Formula & Case & Method & Remark & Log10 of the backward rate constant in s⁻¹ (300 °C, per site at unit coverages) \\
\hline
reaction Ir(MeCp)(cod)* + O* → Ir(cyclo[CH2CH2CHCHCH2CHCHCH])(MeCp)* + OH* on Ir(100) & cod: 1,5-cyclooctadiene & harmonic transition-state theory on optB88-vdW//rev-vdW-DF2 & the same calculation in rev-vdW-DF2 missed its lab check on barriers; an adsorbate's ring lies on the surface, and has nearly left its metal; close to its periodic image, so may depend on the cell's size & -22.1 \\
surface reaction O2(a) → 2 O(a) on rhodium (211) precovered with 1.7 MeCp per square nanometre & cell cross-section 1.78 nm^2 & harmonic transition-state theory on RPBE//rev-vdW-DF2 & the layer has a lower arrangement that the search missed; counts from the reactant's rearranged layer; the top may be too high, as its layer is in a higher form than the reactant's & -7.4 \\
the reaction H2O* + I* → HI* + OH* on Al-terminated NiAl(100) & - & harmonic transition-state theory on rev-vdW-DF2 & this method missed its lab check on barriers; no saddle was found on the path & 13.0 \\
Ru(acac)3(a) + O(a) = Ru(acac)2(a) + CH3C(O)2CHC(CH3)O(a) on Ru(10-11) & acac: acetylacetonate & harmonic transition-state theory on optB88-vdW//rev-vdW-DF2 & the same calculation in rev-vdW-DF2 missed its lab check on barriers; the saddle is only one stage's, and another may be higher; the barrier may be far too high, as the path may not begin at the reactant's lowest pose; DFT didn't follow the whole path & 0.7 \\
dissociation of adsorbed HI into H and I on the mixed Ni/Si-terminated (111) surface of NiSi at a precoverage of 6.0 I per nm² & cell cross-section 1.16 nm^2 & harmonic transition-state theory on rev-vdW-DF2 & this method missed its lab check on clean surfaces' barriers; the surface itself rearranges; the layer rearranges into a higher form than its reference, and a lower one may exist & 4.4 \\
SiI3OCH3* dissociation into SiI2OCH3* and I* on Si-terminated NbSi2(10-12) with 11.7 preadsorbed O atoms per nm² & cell cross-section 1.53 nm^2 & harmonic transition-state theory on r²SCAN+rVV10//rev-vdW-DF2 & the same calculation in rev-vdW-DF2 missed its lab check on clean surfaces' barriers; the surface itself rearranges; the layer rearranges into a lower form than its reference; the layer rearranges into a higher form than its reference, and a lower one may exist; the layer has a lower arrangement that the search missed; may include a further rebuilding of the surface & -7.5 \\
step SiCl2OH* → SiCl2* + OH* on the tetragonal polymorph of MoSi2, (110) facet, Mo/Si-terminated & - & harmonic transition-state theory on rev-vdW-DF2 & this method missed its lab check on barriers & 10.7 \\